DFT results

- amorphous HfF4, ligand transfer F* + TiCl4 → Cl* + TiFCl3, which hands Cl to a top Hf atom (originally bonded to 6 F), 1.39 nm² cell: r2SCAN+rVV10 (remark: one site of one small amorphous model) Cl-Hf separation at the saddle point (bond formed in the reaction) 2.45 Å, Ti-F separation at the saddle point (bond formed in the reaction) 1.94 Å, titanium-chlorine distance in the transition-state geometry, for the bond that breaks 2.72 Å, fluorine-hafnium distance in the transition-state geometry, for the bond that breaks 2.13 Å, lower-bound estimate of the imaginary harmonic frequency at the transition state 24 cm^-1